First-principles data

[HSE06 hybrid DFT] cubic C [Fd-3m], B–Ge defect pair (B(C)–Ge(C)), energetically preferred configuration in each charge state (remark: the pair may not be bound): formation enthalpy change ΔHf of the defect (q = -1, EF = E_VBM) at -1.5% hydrostatic volumetric strain = 556 meV, formation enthalpy change ΔHf of the defect (q = -1, EF = E_VBM) at +1.5% hydrostatic volumetric strain = -545 meV, change in defect formation energy at -2% biaxial strain in the (001) plane, most favorable orientation, charge state -1, Fermi level at the VBM = 1170 meV, change in defect formation energy at +2% biaxial strain in the (001) plane, most favorable orientation, charge state -1, Fermi level at the VBM = -1521 meV, E_form(ε = -1%) − E_form(ε = 0), uniaxial σ ∥ [110], q = -1, EF = EV, lowest-energy orientation = 268 meV, E_form(ε = +1%) − E_form(ε = 0), uniaxial σ ∥ [110], q = -1, EF = EV, lowest-energy orientation = -381 meV